compound, system, theory, remark, result
"Si(111), with one CH3 on each top Si atom", "band of the Si-C stretch of CH3 bonded to Si (mixed with the motion of the slab's own bonds; 9 modes per cell), 1.2 nm² cell", r²SCAN+rVV10, -, average length of the bonds undergoing the stretching vibration 1.906 angstrom; axial component of the bond's Cartesian interatomic force constant 12.1 eV/Å²; contrib. of named motion to band 76 %
alpha-cristobalite SiO2 (101) surface carrying 4.9 × 10¹⁴ single silanols/cm², "band of the Si-O stretch of OH bonded to Si (mixed with the motion of the slab's own bonds; one mode per cell) at the reacting site after the step O-HfCl3* + NH3 → O-HfCl2(NH2)* + HCl (earlier: HfCl4 binds at O-H and loses Cl as HCl), 1.6 nm² surface cell", r²SCAN+rVV10, the product may have lower forms, average length of the bonds undergoing the stretching vibration 1.611 angstrom; axial component of the bond's Cartesian interatomic force constant 28.6 eV/Å²; contrib. of named motion to band 77 %
"OH-covered monoclinic HfO2(-111) (2.3 terminal OH nm⁻², 2.3 bridging OH nm⁻²)", "band of the antisymmetric Hf-O stretch of O bonded to four Hf (mixed with the skeletal bend at Hf bonded to two Cl and three O; skeletal bend at Hf bonded to six O; one mode per cell) at the reacting site before the step (O)2HfCl2* + H2O → (O)2HfCl(OH)* + HCl (earlier: HfCl4 binds at O-H and loses Cl as HCl, then the grafted group loses Cl as HCl to another O-H), 1.3 nm² surface cell", r²SCAN+rVV10, -, average length of the bonds undergoing the stretching vibration 2.092 angstrom; axial component of the bond's Cartesian interatomic force constant 7.3 eV/Å²
β-Si3N4(0001) with NH2 and NH coverages of 6.0 and 6.0 nm⁻², "band of the Mo-N stretch of N bonded to Mo and Si (mixed with the twist of NH2 bonded to two Si; Si-N stretch of N bonded to Mo and Si; one mode per cell) at the reacting site before the step N-MoF5* + N2H4 → N-MoF4(NHNH2)* + HF (earlier: MoF6 binds at N-H and loses F as HF; one surface proton had also moved), 1.5 nm² surface cell", r²SCAN+rVV10, -, average length of the bonds undergoing the stretching vibration 1.768 angstrom; axial component of the bond's Cartesian interatomic force constant 31.6 eV/Å²; contrib. of named motion to band 30 %
GaN(0001) with 0.75 ML NH2 and 0.25 ML NH3 on the top-layer Ga atoms, "band of the antisymmetric N-H stretch of weakly hydrogen-bonded NH2 bonded to Ga (the lower in wavenumber of 2 such; 3 modes per cell), 1.0 nm² surface cell", rev-vdW-DF2, the slab has an unscreened polarization field, average length of the bonds undergoing the stretching vibration 1.027 angstrom
hydroxylated m-ZrO2(-111) with 4.5 bridging OH/nm², "band of the O-H stretch of OH bonded to two Zr (the higher in wavenumber of 2 such; one mode per cell) at the reacting site after the step O-H* + MoO2Cl2 → O-MoO2Cl* + HCl, 1.3 nm² surface cell", r²SCAN+rVV10, the product may have lower forms, average length of the bonds undergoing the stretching vibration 0.960 angstrom; axial component of the bond's Cartesian interatomic force constant 50.4 eV/Å²
clean Si0.5Ge0.5(001)-2×1, "band of the Si-Si stretch of SiH3 bonded to Si (mixed with the motion of the slab's own bonds; one mode per cell) at the reacting site after the step SiH4(g) → SiH3* + H* (at the two atoms of one dimer (bare Si and bare Si)), 2.5 nm² cell", GGA-PBEsol, the product may have lower forms, average length of the bonds undergoing the stretching vibration 2.336 angstrom
(110)-oriented germanium with hydrogen surface termination outside the reaction site, "band of the antisymmetric P-H stretch of PH2 bonded to Ge (one mode per cell) at the reacting site after the step PH3(g) → PH2* + H* (at two bonded surface atoms (bare Ge and bare Ge)), 1.4 nm² surface cell", r²SCAN+rVV10, the product may have lower forms, average length of the bonds undergoing the stretching vibration 1.419 angstrom; axial component of the bond's Cartesian interatomic force constant 19.9 eV/Å²